Simulation summary

We ran OFR2 on GaAu4Ca5 in No. 123 (remark: doubtful) and found that its density of states within about 0.2 eV of the Fermi energy is 0.678 states/eV per atom. When Au6LaSi2 in No. 123 is calculated with PBEsol+SOC, the density of states within about 0.2 eV of the Fermi energy is 0.362 states/eV per atom.